According to r²SCAN ΔSCF on r²SCAN+rVV10 geometries, a Si atom (in Cl3Si; bonded to 3 Cl, and to O of the surface) of reacted SiCl4 (split into Cl3Si (on O) and Cl (on Si)) on dried amorphous SiO2 surface with strained, exposed Si and a free OH density of 1.4 nm⁻² (surface coverage 0.69 nm⁻²) (remark: not checked against measurements; one small patch, and a learned potential made the glass; the surface is metastable, as it has a lower form; other products may be lower) has a core-level Si 2p3/2 binding-energy shift (relative to Si bonded to 4 Cl in gaseous SiCl4) of -0.74 eV, an initial-state part of the Si 2p3/2 shift (relative to Si bonded to 4 Cl in gaseous SiCl4) of -0.19 eV and a final-state (screening) part of the Si 2p3/2 shift (relative to Si bonded to 4 Cl in gaseous SiCl4) of -0.55 eV.
At the DFT-LDA level, ZnO:Cd (25 cat%), layered hexagonal structure with the layers fixed flat (relaxed lattice parameters and positions (zero stress), one Zn36Cd12O48 SQS, no configurational averaging) (remark: not checked against measurements) shows a lattice constant a of 3.468 Å and a lattice constant c of 4.520 Å.
At the HSE06 on r²SCAN geometries level, an O atom (bonded to 3 In and 1 Zn at 2.10 to 2.36 Å) in a-In-Zn-O (cation ratio In:Zn = 2:1) (pristine, quenched model 2) (remark: such values missed their lab check; a learned potential made the glass) shows a quadrupole coupling C_Q of ¹⁷O of 2.40 MHz.
According to ωB97M(2)//PBE0-D3(BJ), the gas-phase reaction SnH3(OtBu) → SnH2 + tBuOH (remark: not checked against measurements) has an activation enthalpy at 298 K (one step) of 196.8 kJ/mol.
According to HSE06 on r²SCAN geometries, an O atom (bonded to 1 In, 1 Ga and 1 Zn; to 1 In, 1 Ga and 2 Zn without the defect; 3.20 Å from the defect) at an O vacancy holding one H (charge -1; as H on metal; the missing O was bonded to 1 In, 1 Ga and 2 Zn; nearest metals Zn at 1.6 Å, In at 2.0 Å, In at 2.2 Å, Zn at 2.3 Å and Ga at 3.0 Å) in amorphous 4:2:3 indium-gallium-zinc oxide (remark: such values missed their lab check; a learned potential made the glass; it may ionize in a larger cell; metals trap two of the electrons, and in HSE06 such forms are almost never as stable as charge +1) has a quadrupole coupling C_Q of ¹⁷O of 3.46 MHz.
At the r²SCAN+rVV10 level, pseudomorphic Ir on bare ZrN(100) (2 monolayers) (remark: a stack has a lower form in a 2×2 cell) shows a work function of 5.28 eV, a shortest distance from the first layer to substrate N of 2.08 Å, a Bader charge per atom of the first layer of -0.18 e, a magnitude of the top layer's Hirshfeld spin moment per atom of 0.42 μB and a top layer's d-band centre relative to the Fermi level of -2.06 eV.
According to rev-vdW-DF2, N(CH3)2 adsorbed on Al-terminated Al3Ti(110) has a net Bader charge on the adsorbate of -0.94 e, a work function change on adsorption (one adsorbate per 1.4 nm²) of -0.36 eV and a highest harmonic wavenumber of the adsorbate of 2997 cm-1.
According to RPBE on rescaled r²SCAN geometries, an interstitial chlorine atom (Cl_i) in ruthenium monosilicide (space group Pm-3m) (Cl2 partial pressure of 1 bar, provided no compound precipitates) (remark: not checked against measurements; the small cell strains the interstitial, raising its energy) has a log10 of the solubility in Cl atoms per host atom (100 °C) of -121.0, a log10 of the solubility in Cl atoms per host atom (400 °C) of -69.1 and a log10 of the solubility in Cl atoms per host atom (800 °C) of -45.0.
According to rev-vdW-DF2//r²SCAN+rVV10, the reaction N(surface) + 1/2 O2(g) → O(surface) + 1/2 N2(g) on initially bare cubic TaN(100), after replacing 1.3 N per nm² by O (0.77 nm² surface cell) (remark: not checked against measurements; a rebuilt layer, which a real surface needn't reach; r2SCAN+rVV10's magnetism here may be an artefact; the starting surface has a lower form) has a mean reaction energy (from zero up to this coverage) of -2.44 eV.
According to DFT (PBEsol), the Rh solute–vacancy exchange jump into a neighboring W site of tungsten (space group Im-3m) (hop length 2.74 Å, hop vector (0.5, 0.5, 0.5) in units of the lattice vectors a, b, c) (remark: not checked against measurements) has an energy barrier of 1.00 eV.
According to LAK on r²SCAN geometries, a Zn atom (neighbours O at 1.95, 2.02, 2.06 and 2.08 Å; H at 1.74 Å; nearest metal Ga at 2.79 Å; 1.74 Å from the defect) at interstitial H (charge 0; as H on metal; nearest metals Zn at 1.7 Å, Zn at 1.8 Å, Zn at 2.1 Å, Ga at 3.3 Å and Ga at 3.5 Å) in a-Ga-Zn-O (cation ratio Ga:Zn = 2:1) (remark: a learned potential made the glass; the isotropic part lacks core polarization; this form is never the stable one in HSE06) has an isotropic ⁶⁷Zn hyperfine coupling of -58.3 MHz, a principal ⁶⁷Zn hyperfine value (smallest in size) of -45.7 MHz, a principal ⁶⁷Zn hyperfine value (middle in size) of -52.6 MHz and a principal ⁶⁷Zn hyperfine value (largest in size) of -76.5 MHz.
At the r2SCAN meta-GGA level, sulfur at the nitrogen position (S_N) in boron nitride (space group F-43m) shows a Bader charge of the S atom (defect charge +1) of -1.47 e.